| crystal | case | method | remark | tensile surface stress along the 5.19 Å in-plane lattice vector (compression negative) [N/m] | surface stress τ transverse to the 5.19 Å unit-cell edge (τ > 0 tensile) [N/m] | absolute off-diagonal component of the surface stress tensor, with one axis along the 5.19 Å cell edge [N/m] |
|---|---|---|---|---|---|---|
| antipolar Pbca HfO₂ (100) slab in vacuum (6 cation layers) | +3% biaxially strained bare slab, indexed to a 10.0 × 5.2 × 5.0 Å cell | r2SCAN+rVV10 | not checked against measurements; it may have no barrier to the lower form; only metastable | -2.85 | -0.56 | 0.00 |
| a free-standing (11-20) film of 3 cation layers cut from wurtzite (P63mc) GaN | bare | r2SCAN+rVV10 | not checked against measurements | -0.22 | 0.09 | 0.00 |